DFT results

| Compound | Space group | Case | Functional | Remark | Result | experiment |
|---|---|---|---|---|---|---|
| rhombohedral ordered Mg$_{0.5}$Cd$_{0.5}$Te(11-20) | No. 160 | t$_{film}$ = 9.3 Å | DFT-PBE | - | ionization potential 5.6 eV | - |
| monoclinic ordered Ge$_{0.25}$Si$_{0.75}$O$_{2}$ | No. 5 | - | DFT-PBE | - | theoretical widest gap near the Fermi level 4.939 eV; theoretical gap between filled and empty levels 4.939 eV | - |
| Y2AlSnGe2 | - | (100) film, about 10 Å thick (on the ordered crystal's own axes), with Lu for the outermost Y | DFT (r2SCAN) | doubtful | density of states within about 0.2 eV of the Fermi level 0.514 states/eV per atom | - |
| monoclinic HfZrSn$_{2}$S$_{8}$ | No. 6 | - | SevenNet-0+D3(BJ) (machine-learned potential) | - | bulk modulus 38 GPa | - |
| β-GaSe | P63/mmc | sheet, 4 layers | hybrid DFT (HSE06) | - | electron affinity 3.7 eV | GaSe (phase not stated): electron affinity 3.35 eV |
| rhombohedral Li$_{2}$Si | No. 166 | - | DFT-PBE | - | density of states within about 0.4 eV of the Fermi level 0.190 states/eV per atom | - |
| ScInGa2O6 | P-3m1 | Al substituting for Ga, 1 in 6 | DFT-PBEsol | - | lattice constant a 3.300 Å; lattice constant c 11.85 Å; mean distance from the doped site to its 5 nearest neighbours 1.868 Å; change in volume per atom -0.978 % | - |
| rhombohedral GeS | No. 160 | -3% biaxial strain in the (0001) plane | DFT-PBEsol | doubtful: it relaxed to a cell whose proportions differ from the given one's by over 8% | theoretical widest gap near the Fermi level 0.309 eV; theoretical gap between filled and empty levels 0.309 eV | unstrained GeS (phase not stated): band gap 1.65 eV (direct) |
| cubic Fe$_{9}$Co$_{7}$ | No. 221 | Mn$_{Fe}$ (next to 8 Fe), sublattice concentration 1/18 | SevenNet-0 (machine-learned potential) | - | substitution energy 0.4 eV | - |
| trigonal In$_{2}$AlAs$_{2}$Sb(11-20) | No. 156 | t$_{film}$ = 6.5 Å | DFT-PBEsol | - | surface energy 0.5 J/m² | - |
| cubic BeFeCo$_{2}$ | No. 225 | - | MACE-MPA-0 (machine-learned potential) | - | elastic Debye temperature 545.3 K | - |
| Rb2CaH4 | - | (001) film, about 15 Å thick | hybrid DFT (HSE06) | - | ionization potential 4.8 eV | - |